## Na3TlIn2Br6 (C2/m)
r²SCAN+rVV10 results
hole effective mass at 19° from [10−1]: 0.40 mₑ
hole effective mass at 23° from [101]: 2.1 mₑ
hole effective mass along the b axis: 3.2 mₑ

## BaTa2V2O11 (R-3m)
r2SCAN results
hole eff. mass (ab plane): 1.6 mₑ

## C5H7CdCl2N3O3 (P-1)
r²SCAN+rVV10 results
hole effective mass at 8° from [1−10]: 3.0 mₑ
hole effective mass at 8° from [111]: 7.0 mₑ
hole effective mass at 21° from [11−1]: 37 mₑ

## C5H8BrCuF2NO2 (P21/m)
r²SCAN+rVV10 results
hole effective mass at 3° from the c* axis: 18 mₑ

## K2PbCl4F2 (C2/m)
r²SCAN+rVV10 results
hole effective mass along the b axis: 0.67 mₑ
valence-band hole effective mass at an angle of 4° to c: 2.7 mₑ
hole effective mass mh* at 4° from the (100) normal: 17 mₑ

## Hg2IrF8 (C2/m)
r2SCAN results
valence-band hole effective mass at an angle of 3° to c: 4.4 mₑ

## C17H15FO3S (P-1)
r²SCAN+rVV10 results
mh at 6° to [100]: 4.2 mₑ
valence-band hole effective mass at an angle of 13° to c: 15 mₑ

## La2MgPtO6 (R-3)
r2SCAN results
hole eff. mass (ab plane): 2.6 mₑ
c-axis hole mass mh,c: 1.9 mₑ

## Ca2LaMoO6 (P-1)
r²SCAN+U results
hole effective mass at 5° from [101]: 3.4 mₑ
hole effective mass at 9° from [110]: 11 mₑ

## KY(CO3)2 (C2/c)
r2SCAN results
hole effective mass at 12° from [101]: 2.2 mₑ
hole effective mass along the b axis: 2.7 mₑ
effective mass of holes in the [10−1] direction: 13 mₑ

## MgNb4VO12 (P1)
r²SCAN+U results
effective hole mass at 10 degrees from the direction perpendicular to the a–c plane: 42 mₑ

## NaAgCuF5 (C2/c)
r2SCAN results
hole effective mass along the b axis: 2.4 mₑ
hole effective mass at 15° from the c* axis: 5.2 mₑ
mh at 15° to [100]: 15 mₑ